Calculated properties

We ran PBE+U on Co2 Cs1 F7 [Cmmm, orthorhombic] and found that its formation energy from the elements is -2.36 eV atom⁻¹.